Computed values

Calculations on an Al-on-Si substitution (site 4 of 6) in triclinic Sn2Ge3Si3 (space group P1) (1 of 12 replaced) with DFT-PBEsol yield a density of states within about 0.4 eV of the Fermi level of 0.120 states/eV per atom.
With DFT-PBEsol, we obtain for orthorhombic Pd3Mg3Sn2 (space group Pmm2) a density of states within about 0.4 eV of the Fermi level of 0.320 states/eV per atom.
Calculations on orthorhombic IrRu3Rh6Ni2Al12 (space group Fmm2) with DFT-PBE yield a density of states within about 0.4 eV of the Fermi level of 0.297 states/eV per atom and an energy of mixing from Ru2Rh3NiAl6 and Ir2Rh3NiAl6 in the Pmmm structure of -9.299 meV/atom.
With DFT-r2SCAN, we obtain for monoclinic W2MoSi6 (space group C2/m) a density of states within about 0.4 eV of the Fermi level of 0.099 states/eV per atom.
Calculations on In3GaPSb3 (space group Cm) with DFT-PBEsol yield a density of states within about 0.4 eV of the Fermi level of 0.096 states/eV per atom and an energy of mixing from In4PSb3 and Ga4PSb3 in the Cm structure of 34.52 meV/atom.
Calculations on B-phase VO2 with DFT-PBE yield a density of states within about 0.4 eV of the Fermi level of 0.413 states/eV per atom, a spin polarisation near the Fermi level of 92.36 % and a largest spin moment on one atom of 0.897 μB.
With DFT-PBEsol, we obtain for a Fe-on-Co substitution in rhombohedral CoSi2 (space group R-3m) (doped at 1 in 8, biaxially strained by -2.25% in the (111) plane) a density of states within about 0.4 eV of the Fermi level of 0.400 states/eV per atom.
With rev-vdW-DF2, we obtain for neutral Cu at an interstitial site in 1T-TiSe2 (space group P-3m1) (biaxially strained by -3.6% in the (0001) plane, cell of 27 atoms) a density of states within about 0.4 eV of the Fermi level of 0.379 states/eV per atom.